Computed values

Crystal  System  Theory  Isotropic hyperfine parameter A_iso of ¹⁴N [MHz]  ¹⁴N anisotropic hyperfine constant b (A∥ = a + 2b) [MHz]  ¹⁴N nuclear quadrupole coupling constant [MHz]  Voronoi atomic spin population ρ [electrons]
beta-Si3N4  silicon-site titanium (Ti_{Si}), charge -2, spin 1, about Cs symmetry, nucleus: N with 3 Si at 1.72 to 1.76 Å, 3.25 Å from the atom with the most spin  DD-PBE0 on HSE06 geometries  4.64  0.37  -2.30  0.023